Calculated properties

## GeSn [C2/m], ε_biax = +2.25% in the (001) plane
PBEsol results
lowest ω_opt(Γ) (< 0 if imaginary): 40.47 1/cm

## B2CuNaTe4 [I422], under an applied pressure of 2 GPa
PBEsol results
ΔV/V_0: -4.245 %